Calculated properties

According to RPBE//rev-vdW-DF2, the decomposition of adsorbed SiHCl3 to adsorbed SiCl3 and adsorbed H on silicon-terminated C54 TiSi2(111) with 17.6 preadsorbed titanium atoms per square nanometer (slab cell with a surface area of 1.36 nm²) (remark: the program warned about an electronic state; no saddle, as the path falls straight to the products; a reactant or product has no intact minimum; further bonds break past the saddle) has an energy of the proposed path's top relative to the gas-phase reactant of 0.21 eV.
According to ωB97X-D3(BJ), an intermediate of the gas-phase ligand exchange Ru(Me-amd)2(CO)2 + AlCl3 → Ru(Me-amd)Cl(CO)2 + Al(Me-amd)Cl2 (singlet, with both the old and the new bonds; Me-amd: N,N'-dimethylacetamidinate) has a Ru-N distance (bond that the reaction breaks) of 2.13 Å, a Ru-N Mayer bond order (bond that the reaction breaks) of 0.42, a Al-Cl distance (bond that the reaction breaks) of 2.19 Å, a Al-Cl Mayer bond order (bond that the reaction breaks) of 0.80, a Ru-Cl distance (bond that the reaction forms) of 2.51 Å and a Ru-Cl Mayer bond order (bond that the reaction forms) of 0.48.
At the DD-PBE0 on r²SCAN geometries level, an La atom dissolved interstitially in amorphous MgAl2O4 (E_F − E_VBM = E_g/2) (remark: not checked against measurements; a learned potential made the glass) shows a most stable charge state of 3 e.
At the r²SCAN-D4/SMD//B3LYP-D4 level, the aqueous cleavage of the Si-Si bond of SiF3-Si(SiH3)2GeH3 (a cluster model of SiGe) by OH⁻ (3 further explicit waters, etchant at 1 mol/L, associative path) (remark: this method missed its lab check; the change with temperature is unreliable) shows a log10 of the Eyring rate per bond in s⁻¹ (80 °C, 1 mol/L of etchant) of 5.5.
At the DD-PBE0 on HSE06 geometries level, Mg_Ga-Zn_Ga in wurtzite GaN (charge -1, spin 1/2, about C1 symmetry, nucleus: Ga with 4 N at 1.92 to 1.95 Å, 1.92 Å from the atom with the most spin, mean of 2 alike) (remark: the isotropic part lacks core polarization) shows an isotropic ⁶⁹Ga hyperfine coupling a of -83.4 MHz and an axial ⁶⁹Ga hyperfine coupling b (A∥ = a + 2b) of -1.76 MHz.
At the HSE06 level, an O_Sb center in ordered Ga0.5Al0.5Sb (space group P-4m2) (atomically ordered alloy) shows a distance from the O atom to its nearest neighbour, Al (charge +1) of 1.74 Å, a displacement of the O atom from the lattice site (charge +1) of 0.97 Å, a distance from the O atom to its nearest neighbour, Al (charge -1) of 1.73 Å and a displacement of the O atom from the lattice site (charge -1) of 1.26 Å.
According to HSE06 on r²SCAN geometries, an O atom (bonded to 1 Ga and 2 Zn at 1.80 to 1.93 Å) in amorphous GaZnO_x (Ga/Zn = 2/1) (quenched structure 8, no defects) (remark: such values missed their lab check; a learned potential made the glass; the sign means little, as η is near 1) has a quadrupole coupling C_Q of ¹⁷O of -4.02 MHz.
At the r2SCAN level, a Ga atom (bonded to 5 O; to 4 O without the defect; 2.74 Å from the defect) at interstitial H (charge -1; as a hydroxyl; nearest metals Ga at 2.5 Å, In at 2.7 Å, Ga at 2.7 Å, In at 2.9 Å and Ga at 3.1 Å) in a-In–Ga–Zn–O with cation ratio In:Ga:Zn = 3:1:1 (remark: such values missed their lab check; a learned potential made the glass; it may ionize in a larger cell; metals trap two of the electrons, and in HSE06 such forms are almost never as stable as charge +1; includes a lasting rearrangement of the glass) shows a quadrupole coupling C_Q of ⁷¹Ga of 19.2 MHz and a field-gradient asymmetry η of 0.23.
According to PBE0-D3(BJ)/SMD//B3LYP-D4, water attack on cluster-modeled SiGe (Si(GeH3)(OH)2-GeH3) with Si-Ge bond rupture in aqueous solution (associative reaction in pure water with 2 more waters included explicitly) (remark: this method missed its lab check; ωB97M-V's barriers for Ge and SiGe are far above those from measured etch rates) has a Gibbs energy barrier at 25 °C (largest rise from the reactants or any minimum reached first) of 73.8 kJ/mol and a log10 of the Eyring rate per bond in s⁻¹ (25 °C, in pure water) of -0.1.
At the RPBE level, Zn_n (n = 4) on O-precovered Ru(0001) (¼ ML O in hcp hollows, 2×2 periodicity) (lowest-energy isomer identified, without surface reaction) (remark: the same calculation in r2SCAN+rVV10 missed its lab check; a much lower form may have been missed; a larger cell may hold a lower, longer shape; rests on an intact structure that is metastable against reacting with the surface) shows a binding energy per atom against isolated adatoms (positive if bound) of 0.11 eV, an energy to detach one atom as an isolated adatom of 0.21 eV, an energy per atom relative to the bulk metal of -0.03 eV, a binding energy per atom against free atoms (positive if bound) of 0.77 eV and an energy to split into adsorbed clusters of 2 and 2 atoms of 0.13 eV.
At the binary-encounter-Bethe (BEB) theory on G0W0 levels//ωB97X-D3(BJ) level, gaseous MoCl4(PMe3)2 (name: tetrachlorobis(trimethylphosphine)molybdenum) (remark: not checked against measurements) shows a peak total electron-impact ionization cross section of 48.7 Å² and an electron energy at the peak of the ionization cross section of 66 eV.
At the RPBE on rescaled PBEsol geometries level, cleavage through a sheet of Ca on Co sites in the (0001) plane of Co (space group P63/mmc) (4.78 Ca per nm² or 1 per 4 primitive cells of the plane, neutral cell, cut between atomic planes 1.98 Å apart) (remark: the same calculation in PBEsol missed its lab check) shows a change in the relaxed work of separation per Ca atom (its segregation energy from the crystal to the new surface, negative if it embrittles) of -3.69 eV and a relative change in the relaxed work of separation (from the pure crystal's) of -70.9 %.